KSrHfBiO6 [#216], ε_biax = +1.5% in the (111) plane by DFT (PBE) (remark: doubtful) → hole mass (harmonic mean over directions) 1.429 m_e
defect chalcopyrite CdGa2Se4, +4.5% biaxial strain parallel to (001), zero out-of-plane strain by DFT (PBEsol) → hole mass (harmonic mean over directions) 0.541 m_e, energy relative to the unstrained cell 21.92 meV/atom, mean in-plane stress, positive in tension 2.811 GPa
Rb2FBr [#127], +1% uniaxial deformation along [100] by DFT (PBE) (remark: doubtful) → hole mass (harmonic mean over directions) 1.126 m_e
Ga2AlAs3 [P3m1] by PBEsol+D3(BJ) → hole mass (harmonic mean over directions) 0.139 m_e